ZrSCl6 (space group P-1) | r²SCAN+rVV10 | calculated band gap Eg 1.74 eV
Lu4NH4 (space group P-3m1, #164) | r²SCAN+rVV10 | width of the energy window where the principal components of Re ε differ in sign 0.16 eV | chroma C* 12 | CIELAB lightness 60 | a* 8 | b* value 8 | lowest plasma energy ħω_p over all polarisations 0.78 eV
Ca2InS2Br3 (space group C2/m, #12) | r2SCAN (remark: or more) | hole effective mass in the heaviest direction 50 m₀
SrCaHg2 (space group P4/mmm, #123), treated as non-magnetic | r2SCAN | cell volume per atom 28.8 Å^3/atom